{"formula": "PrLuAgZn", "sg": "P4mm", "xc": "SevenNet-l3i5 (machine-learned potential)", "elastic modulus C44 [GPa]": 28.08, "Voigt-Reuss-Hill Poisson ratio ν_VRH": 0.332, "longitudinal sound speed in the polycrystalline material [km/s]": 3.304, "speed of sound (shear waves, polycrystal) [km/s]": 1.657, "θ_D^el [K]": 191.8}
{"formula": "MnIrAl2", "sg": "P4/mmm", "xc": "SevenNet-0 (machine-learned potential)", "elastic modulus C44 [GPa]": 82.91, "Voigt-Reuss-Hill Poisson ratio ν_VRH": 0.340, "longitudinal sound speed in the polycrystalline material [km/s]": 5.330, "speed of sound (shear waves, polycrystal) [km/s]": 2.622, "θ_D^el [K]": 368.4}
{"formula": "CsCl-type TiOs", "xc": "PBEsol", "elastic modulus C44 [GPa]": 125.9, "Voigt-Reuss-Hill Poisson ratio ν_VRH": 0.276, "longitudinal sound speed in the polycrystalline material [km/s]": 5.781, "speed of sound (shear waves, polycrystal) [km/s]": 3.218, "θ_D^el [K]": 439.1}
{"formula": "CdZn3O4", "sg": "P-4m2", "xc": "PET-OMat-S (machine-learned potential)", "elastic modulus C44 [GPa]": 46.63}
{"formula": "AlBNAs", "sg": "P-6m2", "xc": "PBE+D3(BJ)", "remark": "doubtful", "elastic modulus C44 [GPa]": 10.66, "Voigt-Reuss-Hill Poisson ratio ν_VRH": 0.245}
{"formula": "Al4TeSe2S", "sg": "P3m1", "xc": "MACE-MPA-0+D3(BJ) (machine-learned potential)", "elastic modulus C44 [GPa]": 8.03, "Voigt-Reuss-Hill Poisson ratio ν_VRH": 0.285}
{"formula": "CsScF4", "sg": "I-4m2", "case": "on the lattice of CsGaF4", "xc": "SevenNet-l3i5 (machine-learned potential)", "elastic modulus C44 [GPa]": 6.72, "Voigt-Reuss-Hill Poisson ratio ν_VRH": 0.324, "longitudinal sound speed in the polycrystalline material [km/s]": 2.708, "speed of sound (shear waves, polycrystal) [km/s]": 1.383, "θ_D^el [K]": 165.4}
{"formula": "Ga5NP2As2", "sg": "R3m", "xc": "PET-MAD-S 1.6 (machine-learned potential)", "elastic modulus C44 [GPa]": 44.91}
{"formula": "Pb2ZrHfO6", "sg": "P4/mmm", "xc": "MACE-MPA-0 (machine-learned potential)", "elastic modulus C44 [GPa]": 65.86, "Voigt-Reuss-Hill Poisson ratio ν_VRH": 0.293, "longitudinal sound speed in the polycrystalline material [km/s]": 5.548, "speed of sound (shear waves, polycrystal) [km/s]": 3.004, "θ_D^el [K]": 408.1}
{"formula": "CuAu-ordered InGaSb2", "xc": "optB88-vdW", "elastic modulus C44 [GPa]": 26.76, "Voigt-Reuss-Hill Poisson ratio ν_VRH": 0.280, "estimated Vickers hardness (empirical correlation) [GPa]": 3.180, "longitudinal sound speed in the polycrystalline material [km/s]": 3.603, "speed of sound (shear waves, polycrystal) [km/s]": 1.992, "θ_D^el [K]": 205.0}
{"formula": "Al5PAs4", "sg": "R3m", "xc": "PET-OMat-S (machine-learned potential)", "elastic modulus C44 [GPa]": 36.32, "Voigt-Reuss-Hill Poisson ratio ν_VRH": 0.256, "estimated Vickers hardness (empirical correlation) [GPa]": 6.177, "longitudinal sound speed in the polycrystalline material [km/s]": 6.092, "speed of sound (shear waves, polycrystal) [km/s]": 3.487, "θ_D^el [K]": 405.7}
{"formula": "Ca3Ag3PAs2", "sg": "P-6", "xc": "MACE-MPA-0 (machine-learned potential)", "elastic modulus C44 [GPa]": 36.72, "Voigt-Reuss-Hill Poisson ratio ν_VRH": 0.255, "longitudinal sound speed in the polycrystalline material [km/s]": 4.531, "speed of sound (shear waves, polycrystal) [km/s]": 2.598, "θ_D^el [K]": 309.6}